Computed values

CH6F6N3P [R-3m] | r2SCAN+rVV10 shifted to the HSE06 gap | direct-transition absorption onset at α = 1 × 10⁴ cm⁻¹ 7.18 eV | calculated absorption onset relative to the band gap 0.10 eV | direct-transition absorption onset at α = 10 × 10⁴ cm⁻¹ 7.40 eV | α_dir(589 nm) 0.00 per μm | maximum theoretical PV efficiency for a 0.5-micrometer-thick absorber (direct absorption only) 0.0 %
Ba2PbF8 [Cm] | r2SCAN shifted to the HSE06 gap | direct-transition absorption onset at α = 1 × 10⁴ cm⁻¹ 4.45 eV | calculated absorption onset relative to the band gap 0.08 eV | direct-transition absorption onset at α = 10 × 10⁴ cm⁻¹ 4.82 eV | α_dir(589 nm) 0.00 per μm | maximum theoretical PV efficiency for a 0.5-micrometer-thick absorber (direct absorption only) 0.0 %
C14H12F2MgO6 [P21/c] | r2SCAN+rVV10 shifted to the HSE06 gap | direct-transition absorption onset at α = 1 × 10⁴ cm⁻¹ 4.89 eV | calculated absorption onset relative to the band gap 0.05 eV | direct-transition absorption onset at α = 10 × 10⁴ cm⁻¹ 4.94 eV | α_dir(589 nm) 0.00 per μm | maximum theoretical PV efficiency for a 0.5-micrometer-thick absorber (direct absorption only) 0.0 %
C22H26Br2CuN2O4 [P-1] | r2SCAN+rVV10 shifted to the HSE06 gap | direct-transition absorption onset at α = 1 × 10⁴ cm⁻¹ 4.13 eV | calculated absorption onset relative to the band gap 0.93 eV | direct-transition absorption onset at α = 10 × 10⁴ cm⁻¹ 4.19 eV | α_dir(589 nm) 0.00 per μm | maximum theoretical PV efficiency for a 0.5-micrometer-thick absorber (direct absorption only) 0.1 %
Ca2Bi10O17 [P1] | r2SCAN+rVV10 shifted to the HSE06 gap | direct-transition absorption onset at α = 1 × 10⁴ cm⁻¹ 3.51 eV | calculated absorption onset relative to the band gap 0.04 eV | direct-transition absorption onset at α = 10 × 10⁴ cm⁻¹ 3.83 eV | α_dir(589 nm) 0.00 per μm | maximum theoretical PV efficiency for a 0.5-micrometer-thick absorber (direct absorption only) 1.2 %
Ra2(NO3)(OH)3 [P-62m] | r2SCAN shifted to the HSE06 gap | direct-transition absorption onset at α = 1 × 10⁴ cm⁻¹ 4.88 eV | calculated absorption onset relative to the band gap 0.56 eV | direct-transition absorption onset at α = 10 × 10⁴ cm⁻¹ 6.81 eV | α_dir(589 nm) 0.00 per μm | maximum theoretical PV efficiency for a 0.5-micrometer-thick absorber (direct absorption only) 0.0 %
C14H12O4 [P-1] | r2SCAN+rVV10 shifted to the HSE06 gap | direct-transition absorption onset at α = 1 × 10⁴ cm⁻¹ 3.44 eV | calculated absorption onset relative to the band gap 0.00 eV | direct-transition absorption onset at α = 10 × 10⁴ cm⁻¹ 3.48 eV | α_dir(589 nm) 0.00 per μm | maximum theoretical PV efficiency for a 0.5-micrometer-thick absorber (direct absorption only) 1.5 %
CsCuCl3 [P6122] | r2SCAN+rVV10 shifted to the HSE06 gap | direct-transition absorption onset at α = 1 × 10⁴ cm⁻¹ 2.77 eV | calculated absorption onset relative to the band gap 0.03 eV | direct-transition absorption onset at α = 10 × 10⁴ cm⁻¹ 2.96 eV | α_dir(589 nm) 0.00 per μm | maximum theoretical PV efficiency for a 0.5-micrometer-thick absorber (direct absorption only) 7.3 %
C18H22N4O6 [P-1] | r2SCAN+rVV10 shifted to the HSE06 gap | direct-transition absorption onset at α = 1 × 10⁴ cm⁻¹ 4.93 eV | calculated absorption onset relative to the band gap 0.44 eV | direct-transition absorption onset at α = 10 × 10⁴ cm⁻¹ 5.34 eV | α_dir(589 nm) 0.00 per μm | maximum theoretical PV efficiency for a 0.5-micrometer-thick absorber (direct absorption only) 0.0 %
CsRb2PbBr5 [Immm] | r2SCAN shifted to the HSE06 gap + spin-orbit coupling | direct-transition absorption onset at α = 1 × 10⁴ cm⁻¹ 2.84 eV | calculated absorption onset relative to the band gap 0.08 eV | direct-transition absorption onset at α = 10 × 10⁴ cm⁻¹ 2.84 eV | α_dir(589 nm) 0.00 per μm | maximum theoretical PV efficiency for a 0.5-micrometer-thick absorber (direct absorption only) 6.1 %
CaLa2F8 [C2/m] | r2SCAN shifted to the HSE06 gap | direct-transition absorption onset at α = 1 × 10⁴ cm⁻¹ 9.76 eV | calculated absorption onset relative to the band gap 0.06 eV | direct-transition absorption onset at α = 10 × 10⁴ cm⁻¹ 9.96 eV | α_dir(589 nm) 0.00 per μm | maximum theoretical PV efficiency for a 0.5-micrometer-thick absorber (direct absorption only) 0.0 %
RbNaMgP2O7 [Cmc2_1] | r2SCAN shifted to the HSE06 gap | direct-transition absorption onset at α = 1 × 10⁴ cm⁻¹ 7.50 eV | calculated absorption onset relative to the band gap 1.54 eV | direct-transition absorption onset at α = 10 × 10⁴ cm⁻¹ 8.31 eV | α_dir(589 nm) 0.00 per μm | maximum theoretical PV efficiency for a 0.5-micrometer-thick absorber (direct absorption only) 0.0 %
C8H10Cl2MnN4O2 [C2/c] | r2SCAN+rVV10 shifted to the HSE06 gap | direct-transition absorption onset at α = 1 × 10⁴ cm⁻¹ 2.85 eV | calculated absorption onset relative to the band gap 0.01 eV | direct-transition absorption onset at α = 10 × 10⁴ cm⁻¹ 4.81 eV | α_dir(589 nm) 0.00 per μm | maximum theoretical PV efficiency for a 0.5-micrometer-thick absorber (direct absorption only) 5.3 %
BeBrCl [Ima2] | r2SCAN+rVV10 shifted to the HSE06 gap | direct-transition absorption onset at α = 1 × 10⁴ cm⁻¹ 7.26 eV | calculated absorption onset relative to the band gap 0.22 eV | direct-transition absorption onset at α = 10 × 10⁴ cm⁻¹ 7.72 eV | α_dir(589 nm) 0.00 per μm | maximum theoretical PV efficiency for a 0.5-micrometer-thick absorber (direct absorption only) 0.0 %
rhenium dioxide trifluoride (ReO2F3) [P2_1/c] | r2SCAN+rVV10 shifted to the HSE06 gap | direct-transition absorption onset at α = 1 × 10⁴ cm⁻¹ 5.32 eV | calculated absorption onset relative to the band gap 0.02 eV | direct-transition absorption onset at α = 10 × 10⁴ cm⁻¹ 5.37 eV | α_dir(589 nm) 0.00 per μm | maximum theoretical PV efficiency for a 0.5-micrometer-thick absorber (direct absorption only) 0.0 %
Zn3MnS4 [Pmn2_1] | r2SCAN shifted to the HSE06 gap | direct-transition absorption onset at α = 1 × 10⁴ cm⁻¹ 3.47 eV | calculated absorption onset relative to the band gap 0.06 eV | direct-transition absorption onset at α = 10 × 10⁴ cm⁻¹ 3.98 eV | α_dir(589 nm) 0.00 per μm | maximum theoretical PV efficiency for a 0.5-micrometer-thick absorber (direct absorption only) 1.4 %